Within PBEsol, La2AgIn3 (P3m1) is found to have an E_form of -0.53 eV per atom.
chalcopyrite silver aluminum selenide (I-42d) was studied in PBEsol+D3(BJ), where its E_form equals -0.49 eV per atom.
Within r2SCAN+D3(BJ), Al₄Se₄BrClI₂ (P1) is found to have an E_form of -1.14 eV per atom.
Within HSE06, CsKH₂I₄ (I422) is found to have an E_form of -0.89 eV per atom.
SrGeAs₂O₈ (C2/m) was studied in RPA@r2SCAN, where its E_form equals -1.97 eV per atom.
Within LDA, K₂BaO₂ (P-3m1) (remark: doubtful: it includes the strain energy of another functional's geometry) is found to have an E_form of -1.84 eV per atom.
Bi4Te4I3Cl (Cm) was studied in PBEsol+D3(BJ) (remark: doubtful: it includes the strain energy of another functional's geometry), where its E_form equals -0.51 eV per atom.
Zr₄TiGa (P4/mmm) was studied in HSE06 (remark: doubtful: it includes the strain energy of another functional's geometry), where its E_form equals -0.13 eV per atom.
Within SOGGA, Hf₃Ru₂Cu (P4/mmm) is found to have an E_form of -0.55 eV per atom.
Within OFR2, CrAu₃ (Pm-3m) (remark: not the ground state) is found to have an E_form of 0.04 eV per atom.
Within PET-MAD-S 1.6 (machine-learned potential), BeHg3Te4 (P-4m2) is found to have an E_form of -0.24 eV per atom.
Within MACE-MPA-0 (machine-learned potential), MoPt₃ (P6₃/mmc) is found to have an E_form of -0.26 eV per atom.
PbSnSeTe (R3m) was studied in LDA, where its E_form equals -0.39 eV per atom.
MgAg₂SiS₄ (I-4) was studied in LDA, where its E_form equals -0.74 eV per atom.
Ba₄AsBrCl₄ (Cm) was studied in optB86b-vdW (remark: doubtful: it includes the strain energy of another functional's geometry), where its E_form equals -2.35 eV per atom.
TlCdFCl₂ (P2₁/m) was studied in rev-vdW-DF2, where its E_form equals -1.52 eV per atom.
Cs₃RbH₄Se₄ (P1) was studied in r²SCAN, where its E_form equals -0.84 eV per atom.
PtSe2I6 (P-1) was studied in vdW-DF3-opt2, where its E_form equals -0.35 eV per atom.
KPt₂P₂ (I4/mmm) was studied in PET-MAD-S 1.6 (machine-learned potential), where its E_form equals -0.57 eV per atom.
Cd₂SnS₃ (P-3m1) was studied in PBEsol, where its E_form equals -0.51 eV per atom.
AgAl4Si (R-3m) was studied in LDA (remark: doubtful: it includes the strain energy of another functional's geometry), where its E_form equals 0.00 eV per atom.
InGa2Zn (R-3m) was studied in PET-MAD-S 1.6 (machine-learned potential), where its E_form equals 0.12 eV per atom.
Cd₅Zn₃Se₄Te₄ (R3m) was studied in PBEsol, where its E_form equals -0.45 eV per atom.
Nb4CN3 (Pm) was studied in LDA, where its E_form equals -1.20 eV per atom.
Within r2SCAN+D3(BJ), In3AlS6 (Cm) is found to have an E_form of -0.93 eV per atom.
Within PET-OMat-S (machine-learned potential), AgAu₂Al (P6₃/mmc) is found to have an E_form of -0.21 eV per atom.
Mg₂NiZn₃ (R-3m) was studied in PET-OMat-S (machine-learned potential), where its E_form equals -0.25 eV per atom.
Within PBEsol, Sr4SiGeO8 (F222) is found to have an E_form of -2.82 eV per atom.
Within r2SCAN+D4, BaAsO₃ (R3m) is found to have an E_form of -2.03 eV per atom.
Within PBEsol, Zr₄PtAg (P4/mmm) is found to have an E_form of -0.42 eV per atom.
Within PBEsol, CdMg₂O₃ (P-3m1) is found to have an E_form of -2.16 eV per atom.
Within r2SCAN+rVV10, Mg4CuAg3Al4 (P2/m) is found to have an E_form of -0.14 eV per atom.